First-principles data

Q: What does r2SCAN give for CaHfO3 (P4mm)?
A: The static permittivity is 41.0.

Q: What does r2SCAN give for yttrium pentaphosphate (C2/c)?
A: The static permittivity is 5.8.

Q: What does r2SCAN+U and HSE06 give for K₂CrOF₅ (Cmcm)?
A: The static permittivity is 5.7.

Task: estimate the r2SCAN result for Sc2VO4(AsO4) (I-4m2).
Answer: static permittivity 14.8

Q: What does r2SCAN give for CuAu-type InGaP₂?
A: The static permittivity is 12.3.

Task: estimate the r2SCAN and r2SCAN+rVV10 result for CsCu₂ICl₂ (P2₁/m).
Answer: static permittivity 6.1

Q: What does r2SCAN give for KP₄N₇ (Pnma)?
A: The static permittivity is 8.5.

Task: estimate the r2SCAN result for SrCaGe₂N₄ (I-4).
Answer: static permittivity 14.6

Q: What does r2SCAN+U and HSE06 give for CsFeMo2O8 (P-3)?
A: The static permittivity is 8.2.

Task: estimate the r2SCAN and r2SCAN+rVV10 result for rock-salt TlBr (Fm-3m).
Answer: static permittivity 15.3
Experiment gives TlBr (Pm-3m) a static permittivity of 30.3 (298 K, at 1 kHz-10 MHz).

Task: estimate the r2SCAN+U+rVV10 and HSE06 result for Tl2MnF5·H2O (Cmcm).
Answer: static permittivity 13.0

Q: What does r2SCAN+U and HSE06 give for MgMnGaO₄ (P4₁22)?
A: The static permittivity is 9.9.